First-principles data

With vdW-DF2, we obtain for V5B2Si in I4/mcm a DOS near EF (about ±0.4 eV) of 0.494 states/eV per atom.
With PBE, we obtain for Ba2CuO2Se in P4/mmm (remark: doubtful) a DOS near EF (about ±0.4 eV) of 0.249 states/eV per atom.